Simulation summary

bare Si0.5Ge0.5(100), with buckled dimers (p(2×2)), C atom (in C2H6N; bonded to 3 H and N; one of 2 alike) of reacted HfCp(NMe2)3 (split into C9H17HfN2 (on Ge) and C2H6N (on Si)), coverage 0.82 per nm² / PBEsol ΔSCF on r2SCAN+rVV10 geometries (remark: its lab check passed, but had no case like this; one random arrangement of the alloy; other products may be lower) / EB(C 1s) (adsorbate-free surface E_vac = 0, calibrated to one experimental line): 290.18 eV
clean Ta(110) surface, C atom (in C4H12NSi; bonded to 3 H and Si) of reacted SiMe2(NMe2)2 (split into C4H12NSi (on Ta), C2H5N (on Ta) and H (on Ta)), coverage 0.81 per nm² / r2SCAN ΔSCF on r2SCAN+rVV10 geometries (remark: its lab check passed, but had no case like this; other products may be lower) / EB(C 1s) (EF = 0, calibrated to one experimental line): 284.18 eV
hydroxylated wurtzite-phase ZnO(10-10) carrying 3.0 terminal and 3.0 bridging OH with 3.0 co-adsorbed H2O per nm², C atom (in C2H5Zn; bonded to 3 H and C) of the adsorbed product of the step O-H* + ZnEt2 → O-ZnEt* + C2H6, coverage 0.75 per nm² / PBEsol ΔSCF on r2SCAN+rVV10 geometries (remark: its lab check passed, but had no case like this; the product may have lower forms) / EB(C 1s) (adsorbate-free surface E_vac = 0, calibrated to one experimental line): 289.38 eV
Si(100)-(2×1):H,OH with one of each on every dimer and all OH along the same edge of the row, C atom (in a molecule with no bond to the surface; bonded to 3 H and C; one of 2 alike) of intact adsorbed acetone, coverage 0.85 per nm² / PBEsol ΔSCF on r2SCAN+rVV10 geometries (remark: the surface is metastable, as it has a lower form; at best metastable, as a reacted form is lower) / EB(C 1s) (adsorbate-free surface E_vac = 0, calibrated to one experimental line): 290.80 eV
amorphous SiO2 with 4.1 F per nm², C atom (bonded to 3 H and C; one of 2 alike) of intact adsorbed Hf(MeCp)2Me(OMe), coverage 0.69 per nm² / PBEsol ΔSCF on r2SCAN+rVV10 geometries (remark: its lab check passed, but had no case like this; one small patch, and a learned potential made the glass; the surface is metastable, as it has a lower form; partly dissociated, with a bond stretched by over 18%) / EB(C 1s) (adsorbate-free surface E_vac = 0, calibrated to one experimental line): 290.67 eV
bare monoclinic HfO2(-111), C atom (in C9H21O3Ti; bonded to H, O and 2 C; one of 3 alike) of the adsorbed product of the step Ti(OiPr)4 → Ti(OiPr)3* + OiPr*, coverage 0.76 per nm² / HSE06 ΔSCF on r2SCAN+rVV10 geometries (remark: its lab check passed, but had no case like this; the product may have lower forms) / EB(C 1s) (adsorbate-free surface E_vac = 0, calibrated to one experimental line): 291.85 eV
β-phase Si3N4(0001) with F and NH densities of 6.0 and 6.0 per nm², C atom (in C11H13Hf; bonded to 3 H and Hf) of reacted HfCp2Me2 (split into C11H13FHf (with F from the slab, with no bond to the surface) and CH3 (on Si)), coverage 0.67 per nm² / HSE06 ΔSCF on r2SCAN+rVV10 geometries (remark: its lab check passed, but had no case like this; other products may be lower) / EB(C 1s) (adsorbate-free surface E_vac = 0, calibrated to one experimental line): 288.43 eV
bare (111) face of Cu2O, C atom (bonded to H, N and C; one of 2 alike) of intact adsorbed pyridine, coverage 0.81 per nm² / HSE06 ΔSCF on r2SCAN+rVV10 geometries (remark: its lab check passed, but had no case like this; another termination may be more stable; the surface is metastable, as it has a lower form; includes a rearrangement of the slab; less sure, as electrons probably drifted into a level that the hole pulls down) / EB(C 1s) (adsorbate-free surface E_vac = 0, calibrated to one experimental line): 291.47 eV
clean Co(0001) surface, C atom (bonded to 3 H and C; 3.4 Å above the adsorbate-free surface's top heavy atom) of intact adsorbed AlEt3, coverage 1.19 per nm² / RPBE ΔSCF on r2SCAN+rVV10 geometries (remark: its lab check passed, but had no case like this; partly dissociated, with a bond stretched by over 18%; at best metastable, as a reacted form is lower) / EB(C 1s) (EF = 0, calibrated to one experimental line): 284.52 eV
bare Ge(100) slab with p(2×2) dimer buckling, C atom (in C8H13Pt; bonded to 3 C and Pt) of reacted Pt(MeCp)Me3 (split into C8H13Pt (on Ge) and CH3 (on Ge)), coverage 0.78 per nm² / r2SCAN ΔSCF on r2SCAN+rVV10 geometries (remark: its lab check passed, but had no case like this; other products may be lower) / EB(C 1s) (adsorbate-free surface E_vac = 0, calibrated to one experimental line): 289.82 eV
hydroxylated alpha-phase Al2O3 (0001) with 15.3 × 10¹⁴ bridging OH groups per cm², C atom (in C6H14AlO2; bonded to H, O and 2 C; one of 2 alike) of the adsorbed product of the step O-H* + Al(OiPr)3 → O-Al(OiPr)2* + iPrOH, coverage 0.73 per nm² / HSE06 ΔSCF on r2SCAN+rVV10 geometries (remark: its lab check passed, but had no case like this; the product may have lower forms) / EB(C 1s) (adsorbate-free surface E_vac = 0, calibrated to one experimental line): 290.20 eV
symmetrically dimerized bare diamond(100)(2×1) surface, surface C atom (bonded to 3 C, and to C of the adsorbate; level with the adsorbate-free surface's top heavy atom) beside reacted acetic acid (split into C2H3O2 (on C) and H (on C)), coverage 0.99 per nm² / r2SCAN ΔSCF on r2SCAN+rVV10 geometries (remark: other products may be lower) / EB(C 1s) (adsorbate-free surface E_vac = 0, calibrated to one experimental line): 290.38 eV / C 1s CLS relative to the substrate component: -0.57 eV / initial-state part of BE(C 1s) − BE(substrate C 1s): -0.69 eV / screening component of the substrate-referenced carbon 1s binding-energy shift: 0.12 eV